Simulation summary

At the r²SCAN level, Hg2SnP2Se [I-4m2] shows a magnetic moment per atom of 0.00 μB per atom.